Calculated properties

Formula & Symmetry & Functional & Result \\
\hline
rhombohedral ScInS$_2$ & R$\bar{3}$m & r2SCAN & optical dielectric constant 9.79 \\
hexagonal MgNi$_3$B$_2$ & P6$_2$22 & a learned potential, quasi-harmonic to first order, on a structure that the potential relaxed and DFT didn't & MLIP-predicted CLTE at room temperature, averaged over the three axes 9.2 ×10⁻⁶ K⁻¹; linear thermal expansivity α averaged over 300–1000 K with a machine-learned force field 10.8 ×10⁻⁶ K⁻¹; Grüneisen γ (300 K, ML potential) 1.59; MLIP-predicted isochoric thermal pressure coefficient at room temperature 5.31 MPa/K; lattice thermal expansion coefficient (1/a)(da/dT) at room temperature with an ML potential 9.7 ×10⁻⁶ K⁻¹; linear thermal expansivity parallel to b at room temperature (machine-learned force field) 9.7 ×10⁻⁶ K⁻¹ \\
monoclinic RbNbOI$_4$ & C2 & HSE06 with spin-orbit coupling & HSE06 direct–fundamental gap difference including SOC 0.00 eV; E$_g$(HSE06) − E$_g$(HSE06+SOC) 0.16 eV \\
monoclinic PbSeO$_3$ (lead selenite) & P2$_1$/m & r2SCAN+rVV10 & lowest Γ-point optical vibrational wavenumber 55 1/cm; highest Γ-point phonon frequency including LO–TO splitting 810 1/cm; lowest principal value of static ε$_r$ 14.37 \\